Simulation summary

r²SCAN predicts that an In atom (bonded to 6 O; 3.94 Å from the defect) at interstitial H (charge +1; as a hydroxyl; nearest metals In at 2.6 Å, Zn at 2.6 Å, In at 2.7 Å, In at 3.1 Å and In at 3.2 Å) in a-InZnO (In:Zn = 2:1) (remark: such values missed their lab check, which had only other elements; a learned potential made the glass; includes a lasting rearrangement of the glass; the sign means little, as η is near 1) has a quadrupole coupling C_Q of ¹¹⁵In of -181 MHz and a field-gradient asymmetry η of 0.92.
HSE06 on r²SCAN geometries predicts that an In atom (bonded to 5 O at 2.12 to 2.20 Å) in amorphous InGaZnO4 (defect-free, quenched sample 3) (remark: such values missed their lab check, which had only other elements; a learned potential made the glass) has a quadrupole coupling C_Q of ¹¹⁵In of 230 MHz.
HSE06 on r²SCAN geometries predicts that an In atom (bonded to 5 O at 2.04 to 2.26 Å) in amorphous In-Ga-Zn-O (In:Ga:Zn = 4:1:1) (pristine, quenched model 1) (remark: such values missed their lab check, which had only other elements; a learned potential made the glass) has a quadrupole coupling C_Q of ¹¹⁵In of 236 MHz.
HSE06 on r²SCAN geometries gives an In atom (bonded to 5 O; to 6 O without the defect; 2.25 Å from the defect) at an O vacancy (charge +2; the missing O was bonded to 4 In; nearest metals In at 1.8 Å, In at 2.2 Å, In at 2.2 Å, In at 2.8 Å and In at 3.6 Å) in amorphous In-Ga-Zn-O (In:Ga:Zn = 5:1:6) (remark: such values missed their lab check, which had only other elements; a learned potential made the glass; includes a lasting rearrangement of the glass) a quadrupole coupling C_Q of ¹¹⁵In of 180 MHz.
HSE06 on r²SCAN geometries predicts that an In atom (bonded to 5 O at 2.09 to 2.25 Å) in amorphous In-Ga-Zn-O (In:Ga:Zn = 10:1:1) (pristine, quenched model 4) (remark: such values missed their lab check, which had only other elements; a learned potential made the glass) has a quadrupole coupling C_Q of ¹¹⁵In of 363 MHz.
r²SCAN gives an In atom (bonded to 5 O at 2.07 to 2.18 Å) in amorphous In-Zn oxide (In:Zn = 1:3) (defect-free, quenched sample 4) (remark: such values missed their lab check, which had only other elements; a learned potential made the glass) a quadrupole coupling C_Q of ¹¹⁵In of 284 MHz and a field-gradient asymmetry η of 0.26.
LAK on r²SCAN geometries gives an In atom (bonded to 5 O; to 6 O without the defect; 2.43 Å from the defect) at an O vacancy holding two H (charge +2; as one H on metal and a hydroxyl; the missing O was bonded to 4 In; nearest metals In at 2.0 Å, In at 2.3 Å, In at 2.4 Å, In at 2.7 Å and In at 3.6 Å) in amorphous In-Ga-Zn-O (In:Ga:Zn = 2:1:1) (remark: such values missed their lab check, which had only other elements; a learned potential made the glass) a quadrupole coupling C_Q of ¹¹⁵In of 347 MHz.
LAK on r²SCAN geometries predicts that an In atom (bonded to 6 O; 2.68 Å from the defect) at interstitial H (charge +1; as a hydroxyl; nearest metals In at 2.6 Å, Ga at 2.6 Å, In at 2.7 Å, Ga at 2.7 Å and Ga at 3.0 Å) in amorphous In-Ga-Zn-O (In:Ga:Zn = 2:2:1) (remark: such values missed their lab check, which had only other elements; a learned potential made the glass; the sign means little, as η is near 1) has a quadrupole coupling C_Q of ¹¹⁵In of -155 MHz.
HSE06 on r²SCAN geometries predicts that an In atom (bonded to 6 O; to 7 O without the defect; 2.39 Å from the defect) at an O vacancy (charge +2; the missing O was bonded to 3 In and 1 Ga; nearest metals In at 2.1 Å, Ga at 2.1 Å, In at 2.4 Å, In at 2.7 Å and Ga at 3.1 Å) in a-InGaO (In:Ga = 2:1) (remark: such values missed their lab check, which had only other elements; a learned potential made the glass) has a quadrupole coupling C_Q of ¹¹⁵In of -216 MHz.
LAK on r²SCAN geometries predicts that an In atom (bonded to 6 O at 2.09 to 2.53 Å) in non-crystalline In2O3 (pristine, quenched model 1) (remark: such values missed their lab check, which had only other elements; a learned potential made the glass) has a quadrupole coupling C_Q of ¹¹⁵In of -268 MHz.
HSE06 on r²SCAN geometries gives an In atom (bonded to 6 O; to 5 O without the defect; 2.69 Å from the defect) at interstitial H (charge +1; as a hydroxyl; nearest metals Zn at 2.3 Å, In at 2.6 Å, In at 2.7 Å, In at 2.8 Å and In at 2.9 Å) in amorphous In-Ga-Zn-O (In:Ga:Zn = 5:1:3) (remark: such values missed their lab check, which had only other elements; a learned potential made the glass; the sign means little, as η is near 1) a quadrupole coupling C_Q of ¹¹⁵In of 235 MHz.
r²SCAN gives an In atom (bonded to 6 O; 2.99 Å from the defect) at an O vacancy holding two H (charge 0; as two H on metals; the missing O was bonded to 3 In; nearest metals In at 1.9 Å, In at 2.1 Å, In at 2.1 Å, In at 3.7 Å and In at 3.7 Å) in amorphous In-Ga oxide (In:Ga = 3:1) (remark: such values missed their lab check, which had only other elements; a learned potential made the glass) a quadrupole coupling C_Q of ¹¹⁵In of 184 MHz and a field-gradient asymmetry η of 0.73.